Simulation summary

Crystal; Symmetry; Functional; Remark; Result; measured
NaAlSiO4; C2; revTPSS; doubtful: it includes the strain energy of another functional's geometry; ΔE_f -2.72 eV per atom; NaAlSiO4 (nepheline, P63): formation enthalpy = -2090.4 kJ/mol (298 K)
hexagonal SrNaSb; No. 194; SCAN+rVV10; -; V/N 31.3 Å3/atom; -